DFT results

| compound | space group | case | functional | remark | result |
|---|---|---|---|---|---|
| CdTe | F-43m | glide on (111) with slip vector 1/6[11-2], in the glide set, under 3% tensile strain along the plane's normal, counting the work against that constant stress | r2SCAN | not checked against measurements | unstable stacking fault energy γ$_{usf}$ with relaxation only normal to the slip plane 436 mJ/m²; normalized displacement at the GSFE curve maximum, with atoms relaxed only normal to the fault plane 0.5; τ$_{max}$ (relaxed only along the normal) 5.49 GPa; generalized stacking fault energy (GSFE) at the end of the slip path, relaxed only normal to the fault plane 8.6 mJ/m² |
| gaseous Al(OH)⁺ | - | doublet, cation of: hydroxoaluminium | ωB97X-D3(BJ) | - | zero-point vibrational energy 0.333 eV |
| CsCl-type YTl | Pm-3m | r2SCAN structure | r²SCAN+SOC | - | ρ₀λ product (constant mean free path approximation) 20.3 ×10⁻¹⁶ Ω m² |
| asymmetric (-7 -3 2)/(1 -3 2) grain boundary with 83° misorientation in θ-CuAl$_{2}$ | - | - | RPBE | not checked against measurements | GB energy 0.3 J m-2 |